Computed values

Q: What does optB88-vdW give for Cd4SSeTe2 [Pm] (-2.4% biaxial strain in the (001) plane)?
A: The calculated band gap is 0.00 eV.

Q: What does LDA give for In₃Sn [No. 59] (remark: doubtful: it includes the strain energy of another functional's geometry)?
A: The formation energy is 0.02 eV per atom.

Q: What does optB88-vdW give for ReSbBr [No. 187]?
A: The density of states within about 0.2 eV of the Fermi level is 1.013 states/eV per atom, the spin polarisation near the Fermi level is 17.96 % and the largest spin moment on one atom is 0.803 μB.

Task: estimate the LDA result for GeSc₄Te₇ [No. 164] (remark: without LO-TO splitting).
Answer: highest zone-center phonon 256 cm⁻¹